DFT results

At the r²SCAN+rVV10 shifted to the HSE06 gap level, BaLaS2F [P4/nmm] shows a long-wavelength limit of the optical refractive index n<sub>∞</sub> of 2.18, a clamped-ion dielectric permittivity ε(∞) of 4.75, a refractive index at 589 nm of 2.28, a birefringence Δn at long wavelengths of 0.113, a birefringence Δn at 589 nm of 0.146 and a direct-transition absorption onset at α = 1 × 10⁴ cm⁻¹ of 3.01 eV.
At the r²SCAN+rVV10 shifted to the HSE06 gap level, Rb2KNpCl6 [P21/c] shows a long-wavelength limit of the optical refractive index n<sub>∞</sub> of 1.60, a clamped-ion dielectric permittivity ε(∞) of 2.56, a refractive index at 589 nm of 1.62, a birefringence Δn at long wavelengths of 0.016, a birefringence Δn at 589 nm of 0.018 and an Abbe coefficient of 46.
According to r²SCAN shifted to the HSE06 gap, LiO<sub>3</sub>RbZn<sub>2</sub> [P4<sub>2</sub>/mnm, #136] has a long-wavelength limit of the optical refractive index n<sub>∞</sub> of 1.82, a clamped-ion dielectric permittivity ε(∞) of 3.30, a refractive index at 589 nm of 1.86, a birefringence Δn at long wavelengths of 0.001, a birefringence Δn at 589 nm of 0.001 and an Abbe coefficient of 26.
According to r²SCAN+rVV10 shifted to the HSE06 gap, As<sub>4</sub>Ba<sub>5</sub> [Cmce, #64] has a long-wavelength limit of the optical refractive index n<sub>∞</sub> of 2.95, a clamped-ion dielectric permittivity ε(∞) of 8.68, a refractive index at 589 nm of 3.63, a birefringence Δn at long wavelengths of 0.023, a birefringence Δn at 589 nm of 0.241 and a direct-transition absorption onset at α = 1 × 10⁴ cm⁻¹ of 1.56 eV.
According to r²SCAN shifted to the HSE06 gap, Na<sub>4</sub>Pu<sub>3</sub>S<sub>8</sub>Y [R-3m, #166] has a long-wavelength limit of the optical refractive index n<sub>∞</sub> of 2.26, a clamped-ion dielectric permittivity ε(∞) of 5.11, a refractive index at 589 nm of 2.46, a birefringence Δn at long wavelengths of 0.250, a birefringence Δn at 589 nm of 0.399 and a direct-transition absorption onset at α = 1 × 10⁴ cm⁻¹ of 2.34 eV.
At the r²SCAN+rVV10 shifted to the HSE06 gap level, BaCeSe<sub>4</sub>Tl<sub>2</sub> [P2/m, #10] shows a long-wavelength limit of the optical refractive index n<sub>∞</sub> of 2.82, a clamped-ion dielectric permittivity ε(∞) of 7.97, a refractive index at 589 nm of 2.92, a birefringence Δn at long wavelengths of 0.227, a birefringence Δn at 589 nm of 0.476 and a direct-transition absorption onset at α = 1 × 10⁴ cm⁻¹ of 1.30 eV.
According to r²SCAN shifted to the HSE06 gap, BiP4O12 [C2/c] has a long-wavelength limit of the optical refractive index n<sub>∞</sub> of 2.08, a clamped-ion dielectric permittivity ε(∞) of 4.32, a refractive index at 589 nm of 1.53, a birefringence Δn at long wavelengths of 0.142, a birefringence Δn at 589 nm of 0.704 and a direct-transition absorption onset at α = 1 × 10⁴ cm⁻¹ of 1.28 eV.
According to r²SCAN+U shifted to the HSE06 gap, CoLa<sub>2</sub>O<sub>12</sub>Sr<sub>2</sub>W<sub>2</sub> [R-3m, #166] has a long-wavelength limit of the optical refractive index n<sub>∞</sub> of 2.20, a clamped-ion dielectric permittivity ε(∞) of 4.83, a refractive index at 589 nm of 2.27, a birefringence Δn at long wavelengths of 0.071, a birefringence Δn at 589 nm of 0.086 and an Abbe coefficient of 20.